Calculated properties

[r²SCAN+rVV10] glassy Si0.3C0.17N0.05H0.48 (ρ = 2.214 g/cm³) (remark: a learned potential made the glass): cv (harmonic, 500 K) = 1.36 J/g·K, cv (harmonic, 600 K) = 1.49 J/g·K
[r²SCAN+rVV10] glassy As50Se32In10Ge8 (remark: a learned potential made the glass; its conductivities tend to be high): Cahill-Pohl minimum thermal conductivity at room temperature = 0.35 W/m-K, glass-limit thermal conductivity from Cahill's formula for T ≫ ΘD = 0.36 W/m-K, longitudinal wave velocity = 2.76 km s⁻¹, vT = 1.51 km s⁻¹